DFT results

According to r²SCAN+D3(BJ), the (010) surface of ZnBi2F8 [C2/m] (7.3 Å film) has an ionization energy of 7.80 eV.
At the optB86b-vdW level, the (100) surface of FrLiPo [P4/nmm] (15.4 Å film) shows an ionization energy of 3.82 eV.
At the HSE06 level, a (311) slab of MoO2 [Fm-3m, no. 225] (8.9 Å film) shows an ionization energy of 5.43 eV.
At the PBEsol level, a (001) slab of InN3Sc2 [Cmcm, no. 63] (4.5 Å film) shows an ionization energy of 4.18 eV.
At the r2SCAN level, a (100) slab of InO8V2Y [I-4m2, no. 119] (3.5 Å film) shows an ionization energy of 7.54 eV.
At the PBEsol+D3 level, a (010)-oriented film of Cd4MgSe5 (about 9 Å thick ({110} on the underlying cubic axes)) shows an ionization energy of 5.88 eV.
At the MS0 level, a sheet of HfSeTe [C2/m] (3 layers) shows an ionization energy of 4.95 eV.
According to HSE06, a (001) slab of MoO3Y [Pnma, no. 62] (10.4 Å film) (remark: not the ground state) has an ionization energy of 3.37 eV.
According to HISS, a (001) slab of Br2In [Pnna, no. 52] (15.5 Å film) has an ionization energy of 7.48 eV.
According to optB86b-vdW, the (110) surface of YTaN2O [Pmc21] (9.4 Å film) has an ionization energy of 5.98 eV.
At the TASK level, the (11-20) surface of SrMg2H6 [P-31m] (10.2 Å film) (remark: doubtful: the cells may differ in a second way, such as a distortion that only some of them made, so their differences needn't come from the stated change) shows an ionization energy of 5.75 eV.
At the LDA level, a (110) slab of N2S2Sr5 [C2/m, no. 12] (13.4 Å film) shows an ionization energy of 3.45 eV.
According to r2SCAN, a (010) slab of arsenopyrite-type AsFeTe (9.1 Å film) has an ionization energy of 5.21 eV.
According to r2SCAN, a neutral missing Br atom (VBr) in a sheet of BrHIY (36-atom cell) (remark: doubtful) has an ionization energy of 4.31 eV.
At the LDA level, a (101) slab of I6PdRb2 [I4/m, no. 87] (12.7 Å film) shows an ionization energy of 5.65 eV.
According to r²SCAN+rVV10, a (11-20) slab of Ca3N2 [P-3m1, no. 164] (11.5 Å film) has an ionization energy of 2.98 eV.